When In2GaAlSb3As (space group Amm2) is calculated with DFT-HSE06 (remark: doubtful: it includes the strain energy of another functional's geometry), the energy of mixing from In2GaAlSb4 and In2GaAlAs4 in the Pmm2 structure is 13.12 meV/atom.